First-principles data

[r2SCAN+rVV10] α-cristobalite SiO₂(101) with a single-silanol density of 4.9 nm⁻², band of the Si-O stretch of O bonded to Hf and Si (mixed with the Hf-O stretch of O bonded to Hf and Si; one mode per cell) at the reacting site before the step O-HfCl3* + H → O-HfCl2* + HCl (earlier: HfCl4 binds at O-H and loses Cl as HCl), 1.6 nm² surface cell (remark: not checked against measurements): IR intensity per cell from the dynamic dipole normal to the surface = 320 km/mol
[RPBE//rev-vdW-DF2] OH adsorbed on Rh(211) precovered with 1.7 (MeCp) per nm², 1.78 nm² cell (remark: the same calculation in rev-vdW-DF2 missed its lab check on clean surfaces; the layer has a lower arrangement that the search missed; the clean surface's cell may differ in width): E_ads − E_ads(clean surface), positive if weaker = -0.07 eV